DFT results

RPBE run on AgInSn2 (C2/m) (remark: doubtful: it includes the strain energy of another functional's geometry) finished: E_form = 0.1 eV per atom
rev-vdW-DF2 run on MgZnSn2H6 (Amm2, orthorhombic) finished: E_form = 0.3 eV per atom
LDA run on Ge2NBr (Pmn21, orthorhombic) finished: E_form = -0.3 eV per atom
PBE run on SnHf3C2Ge2 (Pmm2, orthorhombic) (remark: doubtful: it includes the strain energy of another functional's geometry) finished: E_form = 0.1 eV per atom
r²SCAN run on Al4AsSb2P (Pm, monoclinic) finished: E_form = -0.4 eV per atom
PBE+D3 run on Ba3In2O3Se3 (Imm2, orthorhombic) finished: E_form = -1.7 eV per atom
PBE+U run on EuRh2Ga (P63/mmc, hexagonal) finished: E_form = -0.6 eV per atom
PBEsol run on AgYSe2 (P3m1, trigonal) finished: E_form = -1.1 eV per atom